DFT (r2SCAN) run on ordered Ga0.75Al0.25As0.375Sb0.625 (space group Pm), neutral vacant arsenic site (Va_As) (site 3 of 3), 32-atom simulation cell, with respect to the elemental phases (remark: doubtful: it includes the strain energy of another functional's geometry) finished: energy of formation = 3.82 eV